DFT results

formula & system & functional & remark & log10 of the net rate per site in s⁻¹, ignoring competing reactions (150 °C) & log10 of the net rate per site in s⁻¹, ignoring competing reactions (250 °C) & log10 of the net rate per site in s⁻¹, ignoring competing reactions (350 °C) \\
\hline
amorphous SiO2 with 4.1 OH per nm² & reaction O-[C5H13O2Si]* + RuCp2 → O-Ru(C5H5)* + [C5H13O2Si]C5H5 (RuCp2 = bis(cyclopentadienyl)ruthenium) at a full inhibitor layer of trimethoxy(propyl)silane (bound by Si(nPr)(OMe)3 + H* → SiC5H13O2* + CH4O; 2.8 per nm²), 1.45 nm² cell, gas at 10 Pa & transition-state theory on r2SCAN+rVV10 & not checked against measurements; from a constrained structure, not a true saddle; one patch of a glass that a learned potential made; the final products' energy is unknown; the slab has a lower form; with estimated vibrations & -58.2 & -47.2 & -39.8 \\